DFT results

| Compound | Symmetry | System | Theory | Result | experiment |
|---|---|---|---|---|---|
| ordered Mg0.2Cd0.8S | I-4 | - | LDA | hole mass (harmonic mean over directions) 0.335 m_e | - |
| TiMoNb3Ru5 | Pm | +3% uniaxial strain along [100] | PBE | volume 15.7 Å³ per atom | - |
| FeBr3 | R-3 | - | LDA | volume 24.6 Å³ per atom | - |
| BiVAs2Br2 | Pmm2 | - | AM05 | density of states within about 0.4 eV of the Fermi level 0.512 states/eV per atom; largest spin moment on one atom 1.973 μB | - |
| NbSi6C7 | R3m | - | PBEsol | density of states within about 0.4 eV of the Fermi level 0.175 states/eV per atom | - |
| CdBeSeTe | P3m1 | - | PBE | calculated smallest direct gap 0.436 eV | - |
| InF3 | R-3c | - | PBEsol | density 4.750 g/cm³; mean distance to the nearest neighbour 2.084 Å; lattice constant a 5.345 Å; lattice constant c 14.56 Å; mean distance from the In site to its 6 nearest neighbours 2.084 Å | density 4.39 g/cm³ (hexagonal, 298 K), a = 5.419, c = 14.43 Å (VF3 type) |
| cubic Laves phase YIr2 | - | -0.5% biaxial strain parallel to (001) | LDA (VWN) | density of states within about 0.2 eV of the Fermi level 0.594 states/eV per atom | - |